{"compound": "Na4LiAu3O4", "space_group": "No. 42", "method": "DD-r2SCANH with spin-orbit coupling", "energy by which the lowest direct gap exceeds the band gap with the DD-r2SCANH functional [eV]": 0.35}
{"compound": "RbLi2F3", "space_group": "No. 60", "method": "DD-r2SCANH with spin-orbit coupling", "energy by which the lowest direct gap exceeds the band gap with the DD-r2SCANH functional [eV]": 0.00}
{"compound": "SiTeS", "space_group": "R-3", "method": "DD-r2SCANH with spin-orbit coupling", "energy by which the lowest direct gap exceeds the band gap with the DD-r2SCANH functional [eV]": 0.12}
{"compound": "SrTaO2N", "space_group": "P212121", "method": "DD-r2SCANH with spin-orbit coupling", "energy by which the lowest direct gap exceeds the band gap with the DD-r2SCANH functional [eV]": 0.00}